Computed values

1. Ru5Pt4 intermetallic (I4/mmm, no. 139), (100)-oriented surface, 8.1 Å thick: r2SCAN+SOC density of states N(E) averaged over approximately E_F ± 0.2 eV 1.142 states/eV per atom
2. FeRhCu2 intermetallic (I-4m2, no. 119): HSE06 density of states N(E) averaged over approximately E_F ± 0.2 eV 0.306 states/eV per atom, near-E_F spin polarization -31.97 %, maximum site-projected spin moment 3.607 μB
3. NiPd2CoFeMn3 (C2/m, no. 12): HSE06 (remark: doubtful: it includes the strain energy of another functional's geometry) mixing energy relative to Fe4CoPd2Ni and Mn4CoPd2Ni in the I4/mmm structure -36.48 meV/atom
4. Hf4ZnInC2 (hafnium zinc indium carbide) (P-6m2, no. 187), (11-20)-oriented surface, 8.2 Å thick: HSE06 (remark: doubtful: it includes the strain energy of another functional's geometry) specific surface energy 2.23 J/m²
5. vacancy-ordered double perovskite PdRb2I6, (111)-oriented surface, 19.1 Å thick: PBEsol (remark: doubtful) WF 5.34 eV
6. Hf5ZrC6 (P-3m1), neutral C vacancy (site 1 of 3), 36-atom cell: PBEsol density of states N(E) averaged over approximately E_F ± 0.4 eV 0.162 states/eV per atom
7. In2BiTe (indium bismuth telluride) (Cmcm, no. 63), (001)-oriented surface, 12.3 Å thick: HSE06 VBM depth below vacuum 4.25 eV
8. In2AlN3 (indium aluminum nitride) (P-3m1, no. 164), (11-20)-oriented surface, 9.4 Å thick: LDA (remark: doubtful: it includes the strain energy of another functional's geometry) specific surface energy 1.80 J/m²
9. C14 Laves phase Co2Ta: MACE-MPA-0 (machine-learned potential) heat of formation -0.22 eV/atom
10. Mg5Zr4 intermetallic, (101) surface slab, ~8 Å thick ({103} of the parent tetragonal lattice): r2SCAN computed band gap 0.00 eV
11. ZnVO3 (zinc vanadium oxide) (P-1, no. 2), (001)-oriented surface, 5.0 Å thick: r2SCAN specific surface energy 0.54 J/m²
12. ScSbO4 (P21/c), (001) surface, 7.9 Å film: r2SCAN CBM depth below vacuum 4.39 eV
13. ZrCoGa2 intermetallic (Cmcm, no. 63), (010)-oriented surface, 9.4 Å thick: PBEsol density of states N(E) averaged over approximately E_F ± 0.2 eV 0.768 states/eV per atom
14. V2MoAu intermetallic (P4/mmm, no. 123), (110)-oriented surface, 6.6 Å thick: vdW-DF3-opt1 WF 4.82 eV
15. IrCo2Ag intermetallic (R-3m, no. 166): PBEsol heat of formation 0.18 eV/atom
16. SrCuNiF6 (strontium copper nickel fluoride) (C2, no. 5), (100)-oriented surface, 5.4 Å thick: PBEsol CBM depth below vacuum 5.92 eV
17. Ba3Pd2Cu2 intermetallic (C2/m, no. 12), (010)-oriented surface, 10.9 Å thick: HISS density of states N(E) averaged over approximately E_F ± 0.2 eV 0.431 states/eV per atom
18. TiV13Co2 intermetallic (Cm, no. 8), distant pair: r2SCAN shortest Ti–Ti distance 4.849 angstrom
19. FeAl intermetallic (Imma, no. 74): HSE06 (remark: doubtful: it includes the strain energy of another functional's geometry) heat of formation -0.14 eV/atom; vs experimental value: FeAl (Pm-3m): formation enthalpy -51.04 kJ/mol, or -0.26452 eV/atom (298 K)
20. MgSc2In intermetallic (C2/m, no. 12): PET-MAD-S 1.6 (machine-learned potential) Hill shear modulus 35.65 GPa, Young's modulus E in the Hill approximation 89.39 GPa, Poisson's ratio (Hill) 0.254, v_L (polycrystal) 5.060 km/s, polycrystalline shear wave velocity 2.907 km/s, Debye temperature derived from elastic moduli 340.3 K
21. ZnSe (P42/mnm), (001) surface, 12.0 Å film: r2SCAN+D3(BJ) CBM depth below vacuum 3.56 eV; vs experimental value: ZnSe (F-43m): electron affinity 4.09 eV (300 K)
22. CsInBr3 (cesium indium bromide) (Fm-3m, no. 225), (110)-oriented surface, 12.1 Å thick: HSE06 CBM depth below vacuum 4.25 eV
23. Y2Cu2O5 (yttrium copper oxide) (C2/m, no. 12): r2SCAN a 12.37 angstrom, lattice parameter b 3.903 angstrom, unit-cell edge length c 4.865 angstrom, calculated density 5.858 g/cm^3, average distance from each atom to its closest neighbor 1.979 angstrom, β (conventional cell) 111.7 deg
24. MgPd5Ag4 intermetallic (P4/mmm, no. 123): PET-OMat-S (machine-learned potential) heat of formation -0.20 eV/atom
25. VLaOSe2 (C2/m, no. 12), (010)-oriented surface, 7.8 Å thick: HSE06 net spin moment 0.40 Bohr magnetons per atom
26. TiCuAl intermetallic (P-6m2, no. 187), (11-20)-oriented surface, 10.5 Å thick: PBEsol specific surface energy 2.03 J/m²
27. SrZn2Al6 intermetallic (P4/mmm, no. 123), calcium atom occupying a strontium lattice site, 1 out of 4: HSE06 (remark: doubtful) density of states N(E) averaged over approximately E_F ± 0.4 eV 0.339 states/eV per atom
28. BeGePAs (Cc, no. 9), neutral beryllium-on-germanium antisite, 40-atom host supercell, chemical potentials taken from the elemental phases: r2SCAN E_f 1.21 eV
29. Pb4SnS5 (lead tin sulfide) (R-3m, no. 166), (11-20)-oriented surface, 8.3 Å thick: TASK VBM depth below vacuum 4.29 eV
30. LaRhPd2Al4 intermetallic (R-3m, no. 166): WC density of states N(E) averaged over approximately E_F ± 0.4 eV 0.491 states/eV per atom
31. Ti4TaN4 (titanium tantalum nitride) (I4/m, no. 87): MACE-MPA-0 (machine-learned potential) C44 124.8 GPa, Poisson's ratio (Hill) 0.251, v_L (polycrystal) 7.619 km/s, polycrystalline shear wave velocity 4.391 km/s, Debye temperature derived from elastic moduli 657.5 K
32. CdKSbCl6 (P312, no. 149), (11-20)-oriented surface, 6.8 Å thick: r2SCAN VBM depth below vacuum 7.54 eV